When Mg4HfN4 (P-3) is calculated with DFT (r2SCAN), the net moment is 0.00 μB/atom.
We ran DFT (r2SCAN) on Ti6Co2AuC6 (Cmme) and found that its density is 6.83 g/cm³, its cohesive energy is 6.49 eV/atom and its states at Fermi level is 0.308 per eV per atom.
We ran DFT (r2SCAN) on orthorhombic LiSr4CuNi2N4 (101) (Fmmm) (no spin) and found that its surface energy is 0.94 J/m2.
When rhombohedral InCrF6 (R-3) is calculated with DFT (r2SCAN) (remark: the magnetic order is undecided), the net moment is 0.38 μB/atom.